Simulation summary

We ran r²SCAN, against HSE06's band edges on a calcium-for-zirconium substitution (Ca_Zr) in monoclinic zirconia and found that its donor CTL below the CB minimum is 4.58 eV, its E_A − E_V is 1.17 eV, its deepest defect level measured from the nearest band edge is 1.17 eV, its defect-related photoluminescence (PL) peak energy is 2.79 eV and its classical carrier capture barrier ΔE_b is 1.46 eV.